Simulation summary

Q: What does ωB97M-V/SMD//B3LYP-D4 with no outer waters give for [CrF4]²⁻ in aqueous solution (square planar, quintet)?
A: The lowest Cr–F WBI is 0.33 and the largest Wiberg index of any bond between chromium and fluorine is 0.34.

Q: What does ωB97M-V/SMD//B3LYP-D4 with no outer waters give for aqueous [CrF3(OH)(H2O)2]⁻ (octahedral, quartet)?
A: The lowest Cr–F WBI is 0.42, the largest Wiberg index of any bond between chromium and fluorine is 0.47, the Wiberg bond order of the Cr–hydroxide bond is 0.58, the minimum Cr–water Wiberg bond order is 0.21 and the greatest Cr–Ow Wiberg index among the water ligands is 0.23.

Task: estimate the ωB97M-V/SMD//B3LYP-D4 with no outer waters result for [CrO2F2(OH)]⁻ dissolved in water (five-coordinate TBP, S = 0).
Answer: lowest Cr–F WBI 0.47, largest Wiberg index of any bond between chromium and fluorine 0.52, Cr–oxo Wiberg bond index 1.82 and Wiberg bond order of the Cr–hydroxide bond 0.67